Computed values

Ta2Al4C5 (R-3m) was studied in r²SCAN, where its states at the Fermi level per eV per atom of its element (Ta 5d) equals 0.37, its states at the Fermi level per eV per atom of its element (Al 3p) equals 0.004 and its states at the Fermi level per eV per atom of its element (C 2p) equals 0.11.
Within r²SCAN, monoclinic Ba₆RhPdAg₂ intermetallic (P2₁/c, monoclinic) is found to have a volume of 40 Å³ per atom.
hexagonal Ra₂NO₆H₃ (P6̄2m, hexagonal) was studied in r²SCAN, where its electron density of states mass equals 6.1 m_e, its effective density of conduction states at 300 K equals 3.8e+20 per cm³, its distance to the next conduction band equals 2.98 eV, its hole mass equals 1.3 m_e, its hole density of states mass equals 1.3 m_e and its effective density of valence states at 300 K equals 3.8e+19 per cm³.
orthorhombic ZrGeTe₃Se (Cmc2₁, orthorhombic) was studied in r2SCAN+rVV10, where its electron mass (along a) equals 0.33 m_e, its electron mass (along c) equals 0.48 m_e and its electron mass (along b) equals 2.7 m_e.
orthorhombic Rb₂TlTiCl₆ (rubidium thallium titanium chloride) (Pmmn, orthorhombic) was studied in r2SCAN+U+rVV10, where its energy of formation equals -1.9 eV per atom.
Within r2SCAN+rVV10, tetragonal MnSn₄Se₅ (manganese tin selenide) (I4, tetragonal) is found to have a largest spin moment within a sphere of 4.39 μB.
Within r2SCAN+U, tetragonal LaCrO₄ (lanthanum chromium oxide) (I4₁/amd, tetragonal) is found to have an electron mass (along c) of 1.4 m_e.
LaCuSi (P-6m2) was studied in r²SCAN, where its plasma frequency equals 2.63 eV, its rms Fermi velocity equals 3.31 ×10⁵ m/s, its resistivity times mean free path equals 28.4 ×10⁻¹⁶ Ω m², its lowest plasma frequency equals 1.75 eV, its highest plasma frequency equals 2.97 eV and its resistivity times mean free path along best axis equals 24.7 ×10⁻¹⁶ Ω m².
orthorhombic HgCd₂O₃ (mercury cadmium oxide) (Imm2, orthorhombic) was studied in r²SCAN, where its mean Bader charge (Hg) equals 0.91 e, its mean Bader charge (Cd) equals 1.22 e and its mean Bader charge (O) equals -1.12 e.
Within r²SCAN, rhombohedral Sn₂S₃O₁₂ (R3̄, rhombohedral) is found to have a field gradient Vzz (S) of -4.10 ×10²¹ V/m², a field gradient's asymmetry (S) of 0.82, a quadrupole coupling size (S) of 6.89 MHz and a highest NQR line (S) of 3.80 MHz.
Within r2SCAN+U, monoclinic Cu₂Ba₂P₂Te₂O₁₃ (C2/c, monoclinic) is found to have a mean Bader charge (Ba) of 1.69 e, a mean Bader charge (Cu) of 1.27 e, a mean Bader charge (P) of 3.85 e, a mean Bader charge (Te) of 2.34 e and a mean Bader charge (O) of -1.41 e.
Within r2SCAN+rVV10, triclinic K₂VS₃ (potassium vanadium sulfide) (P1̄, triclinic) is found to have a hole mass (at 3° from a) of 2.7 m_e, a hole mass (at 18° from [01−1]) of 18 m_e and a hole mass (at 10° from [1−1−1]) of 25 m_e.
hexagonal Ba₃InIr₂O₉ (barium indium iridium oxide) (P6₃/mmc, hexagonal) was studied in r²SCAN, where its mean Bader basin volume (Ba) equals 22.1 Å³, its mean Bader basin volume (In) equals 10.6 Å³, its mean Bader basin volume (Ir) equals 11.2 Å³ and its mean Bader basin volume (O) equals 12.4 Å³.
orthorhombic Mn₂CeGeN (Cmcm, orthorhombic) was studied in r²SCAN, where its nearest neighbours (Mn–N) equals 1.91 Å, its nearest neighbours (Mn–Ge) equals 2.53 Å and its nearest neighbours (Ce–N) equals 2.70 Å.
Within r²SCAN, triclinic PdSe₂S₂ (P1̄, triclinic) is found to have a unscreened plasma energy of free electrons of 3.91 eV, a least unscreened plasma energy over polarisations of 3.08 eV, a lowest plasmon of 20.43 eV, a plasmonic quality −ε1/ε2 at 633 nm of 0.21, a sunlight absorbed by an opaque piece of 46 % and a daylight through a 10 nm film of 47 %.
Within r²SCAN, tetragonal Y₅Ir₂Pd intermetallic (I4/mcm, tetragonal) is found to have a net moment of 0.0 μB per atom.